First-principles data

formula; space group; functional; formation energy from the elements [eV atom⁻¹]
YSc2AlN4; No. 67; r2SCAN; -1.76
NaAlSi; P4/nmm; rev-vdW-DF2; -0.11